Computed values

1. Q³ α-cristobalite SiO<sub>2</sub>(101) surface (4.9 SiOH nm⁻²), band of the antisymmetric C-H stretch of CH3 bonded to N (the lower in wavenumber of 2 such; 5 modes per cell) at the reacting site after the step La-O-H* + Hf(NMe2)4 → La-O-Hf(NMe2)3* + HNMe2 (earlier: LaCp3 binds at O-H and loses Cp as CpH, then H2O replaces the grafted group's Cp with OH, releasing CpH (twice)), cell area 1.6 nm²: r2SCAN+rVV10 (remark: other bonds also changed, which the equation doesn't show; the product may have lower forms) mean length of the bonds involved in the stretch 1.102 Å, bond-parallel Cartesian force constant k<sub>∥</sub> between the two bonded atoms 27.2 eV/Å²
2. (0001) face of beta-Si<sub>3</sub>N<sub>4</sub> carrying 6.0 NH<sub>2</sub> sites and 6.0 NH sites per nm², band of the Si-N stretch of NH2 bonded to Hf and Si (one mode per cell) at the reacting site after the step N-Hf(NH2)(NMe2)2* + NH3 → N-Hf(NH2)2(NMe2)* + HNMe2 (earlier: Hf(NMe2)4 binds at N-H and loses NMe2 as HNMe2, then NH3 replaces the grafted group's NMe2 with NH2, releasing HNMe2), cell area 1.5 nm²: GGA-PBEsol (remark: another conformer than in r2SCAN+rVV10; the product may have lower forms) mean length of the bonds involved in the stretch 1.767 Å